First-principles data

Within r²SCAN, Sc on InGaAs2(110) is found to have an interface energy E_int of -3.02 J/m².

Within r²SCAN, V on Si(111) is found to have an interface energy E_int of -0.302 J/m².